With HSE06 on r2SCAN geometries, we obtain for substitutional Ta on the Si site at the Si core of a Lomer dislocation in cubic SiC [No. 216] (Burgers vector 1/2⟨110⟩, line along ⟨110⟩, glide plane (001), core structure: 5/7 ring, one defect per 12.3 Å of line) (remark: the same calculation in r2SCAN missed its lab check in Si; the crystal between the cell's cores is strongly sheared) a binding energy to the dislocation (positive = attractive) at a Fermi level 0.34 eV above the VBM of 1.47 eV and a binding energy to the dislocation (positive = attractive) at a Fermi level 2.18 eV above the VBM of 1.47 eV. Calculations on W on Si's site at the perfect 60° dislocation in Si [Fd-3m] (Burgers vector 1/2⟨110⟩, line along ⟨110⟩, glide plane (111), core structure: glide set, with a 5/7 ring and its core atoms paired along the line, one defect per 15.4 Å of line) with DFT (r2SCAN) (remark: this method missed its lab check; the clean dislocation would itself be charged) yield a binding energy to the dislocation in charge state 0 (positive = attractive) of 1.06 eV. With DFT (r2SCAN), we obtain for Ge on Ga's site at the Ga core of the perfect 60° dislocation in GaAs [F-43m] (Burgers vector 1/2⟨110⟩, line along ⟨110⟩, glide plane (111), core structure: glide set, with a 5/7 ring and a single period, one defect per 16.0 Å of line) (remark: this method missed its lab check in Si; includes the potential of a charged line, which depends on the cell) a binding energy to the dislocation (positive = attractive) at a Fermi level 0.16 eV above the VBM of 0.28 eV and a binding energy to the dislocation (positive = attractive) at a Fermi level 0.72 eV above the VBM of 1.18 eV.